Calculated properties

1. GeS2 (amorphous), one CH4 molecule, energetically preferred site in one glass model, centered 3.13 Å from the nearest atom of the unperturbed network, closest approach H–S at 2.91 Å: PBE0-D3(BJ) on r2SCAN+rVV10 geometries (remark: not checked against measurements; a learned potential made the glass) solution energy (from the free gas, negative if bound) -0.24 eV
2. reaction Al(C2H5)(dmap)* → Al(C2H5)* + dmap* on Al/Cu-terminated η2-CuAl(001) (axes b < c < a), dmap: 1-dimethylamino-2-propoxide: rev-vdW-DF2 (remark: this method puts whole depositions too far uphill) reaction energy (each species adsorbed separately) 0.33 eV
3. clean alpha-Al2O3 (1-102), ordered monolayer of the phosphonic acid C12H27O3P (R-PO(OH)2 → RPO3H* + H*, R = dodecyl, H* on a surface anion), 2-molecule cell, 2.74 molecules/nm²: BEEF-vdW on rev-vdW-DF2 geometries (remark: not checked against measurements; protons moved, so the layer isn't quite the equation's product) reaction energy per molecule (from the uncoated surface and the gas, negative if favourable) -4.25 eV
4. gas-phase dissociation Co(CO)2(NO)(SMe2)⁻ (in loosely held pieces) → Co(CO)2(SMe2) + NO⁻: ωB97M-V//ωB97X-D3(BJ) (remark: not checked against measurements; spin-contaminated) dissociation energy at 0 K 2.37 eV
5. H2* + Cl* → HCl* + H* step on the Hf/N-terminated (100) facet of HfN: harmonic transition-state theory on r2SCAN+rVV10//rev-vdW-DF2 (remark: the same calculation in rev-vdW-DF2 missed its lab check on barriers; freeing the products takes more than this barrier; the path's real top is probably higher; probably too high; only an estimate, as no saddle converged; a reactant or product has no intact minimum) log10 of the forward rate constant in s⁻¹ (200 °C, per site at unit coverages) -7.8, log10 of the forward rate constant in s⁻¹ (300 °C, per site at unit coverages) -4.3, log10 of the forward rate constant in s⁻¹ (400 °C, per site at unit coverages) -1.8
6. SiH2Cl on Si-terminated NbSi2(10-12) with 16.3 F atoms per nm² preadsorbed, supercell area of 1.53 nm²: rev-vdW-DF2 (remark: the surface itself rearranges; the layer rearranges into a higher form than its reference, and a lower one may exist; the layer has a lower arrangement that the search missed; may include a further rebuilding of the surface) shortest bond from adsorbate Si to surface Si 2.40 Å, Si-H bond length within the adsorbate 1.49 Å, Si-Cl bond length within the adsorbate 2.06 Å
7. thermal ALD, film: Mo5Si3, starting surface: Mo5Si3(110), Si-terminated, pulse sequence: MoF5, SiH2Cl2, doses: 10 Pa for 2 s then 100 Pa for 10 s, with 5 s purges: a mean-field microkinetic model on rev-vdW-DF2 (worse than guessing on published processes) (remark: this model missed its lab check; growth from the precursor alone may be false; some by-products' volatility is assumed; whether it grows is reversed if a metal atom can join or leave the film with one halogen; saturation is unsure, as dense layers rebuild the surface; no growth of Mo5Si3; that may be false, as this functional puts deposition too far uphill) net Mo growth per cycle (200 °C) 0.00 atoms/nm², net Si growth per cycle (200 °C) 0.00 atoms/nm²
8. monolayer NbOI2 in the NbOI2-type structure, +1% isotropic in-plane strain, all dipoles reversed in unison, cell fixed along the path: LDA (remark: not checked against measurements) switching barrier 1.07 meV per 8-atom cell